First-principles data

wurtzite GaN (P63mc), interstitial F, charge 0, spin 1/2, about Cs symmetry, nucleus: Ga with 4 N at 1.96 to 1.97 Å, 2.63 Å from the atom with the most spin
functional: DD-PBE0 on HSE06 geometries
remark: this charge is never the stable one; the isotropic part lacks core polarization
A_iso(⁶⁹Ga): -33.8 MHz
anisotropic part (A∥ − a_iso)/2 of the ⁶⁹Ga hyperfine interaction: 1.01 MHz